Simulation summary

WV2C in Cmcm, +1% uniaxial strain along [100]; DFT (r2SCAN); longest distance from V to its first shell of neighbours: 2.399 Å; mean transverse strain: -0.323 %
TaNbVWTe8 in Cm, +4.5% biaxial strain in the (100) plane; r2SCAN+rVV10; longest distance from V to its first shell of neighbours: 2.785 Å; strain normal to the (100) plane: -5.422 %
VPd4Au3 in Fmmm, -1% biaxial strain in the (001) plane; DFT (r2SCAN); longest distance from V to its first shell of neighbours: 2.818 Å
CsVAs2O7 in C2, +4.5% biaxial strain in the (010) plane; DFT (r2SCAN); longest distance from V to its first shell of neighbours: 2.152 Å; strain normal to the (010) plane: -3.015 %
Ag5 V1 in P2/m, under 6 GPa pressure; DFT (r2SCAN); longest distance from V to its first shell of neighbours: 2.857 Å; change in volume: -4.926 %
Hf2 N4 V1 Zr1 in Pmmm, under 12 GPa pressure; DFT (r2SCAN); longest distance from V to its first shell of neighbours: 2.213 Å; change in volume: -4.131 %
B19 VPt in Pmma, under 5 GPa pressure; DFT (r2SCAN); longest distance from V to its first shell of neighbours: 2.765 Å; change in volume: -1.829 %
Fe1 V6 W1 in Amm2, +1% (001) biaxial strain; DFT (r2SCAN); longest distance from V to its first shell of neighbours: 3.059 Å; strain normal to the (001) plane: -1.144 %
vanadium(V) sulfide in P21/m, uniaxial strain ε = +1% along [010]; r2SCAN+D3(BJ); longest distance from V to its first shell of neighbours: 2.608 Å
Fe1 Ir1 Ni1 V1 in Pmmm, -1% (001) biaxial strain; DFT (PBEsol) (remark: doubtful); longest distance from V to its first shell of neighbours: 2.578 Å; strain normal to the (001) plane: 0.908 %
β-magnesium pyrovanadate, uniaxial strain ε = +0.5% along [010]; hybrid DFT (HSE06); longest distance from V to its first shell of neighbours: 1.804 Å; mean transverse strain: -0.120 %
CrB-type VB in Cmcm, -3% uniaxial strain along [010]; DFT (r2SCAN); longest distance from V to its first shell of neighbours: 2.247 Å; mean transverse strain: 0.455 %
Pd1 V4 in Fmmm, under 12 GPa pressure; DFT (r2SCAN); longest distance from V to its first shell of neighbours: 3.037 Å; change in volume: -5.246 %
Ge5 Si1 V2 W1 in P1; DFT (r2SCAN); longest distance from V to its first shell of neighbours: 2.789 Å
alpha-TeVO4 in P21/c, +0.5% (100) biaxial strain; DFT (r2SCAN); longest distance from V to its first shell of neighbours: 2.080 Å; strain normal to the (100) plane: -0.365 %
Co10 Ta5 V1 in Immm, -1.5% (001) biaxial strain; DFT (PBEsol); longest distance from V to its first shell of neighbours: 2.555 Å; strain normal to the (001) plane: 1.639 %